Computed values

1. α-quartz SiO2(10-10) with 7.6 vicinal silanols per nm², etch step (*O)3SiF + Cl2(g) → (*O)2SiClF + *OCl (Cl2 breaking the Si-O back bond), supercell cross-section 1.31 nm²: r²SCAN+rVV10 (remark: the reference surface relaxed to a lower form) highest occupied level of the slab relative to the vacuum level before reaction -8.17 eV, vacuum-referenced lowest unoccupied eigenvalue of the slab prior to the step -1.96 eV, outward dipole moment of the cell at the TS relative to the unreacted surface 0.09 e Å
2. (110) surface of germanium with every outermost atom terminated by a single hydrogen atom, etch step (*Ge)(*GeH)2Ge• + CH2F2(g) → (*Ge)(*GeH)2GeF + CH2F(g) (the dangling bond taking F from CH2F2), supercell cross-section 1.36 nm²: r²SCAN+rVV10 (remark: its k-points omit Γ, so the gap may be too wide) highest occupied level of the slab relative to the vacuum level before reaction -4.88 eV, vacuum-referenced lowest unoccupied eigenvalue of the slab prior to the step -4.07 eV, top of the slab's occupied states relative to vacuum at the end of the step, with any evolved gas removed -5.18 eV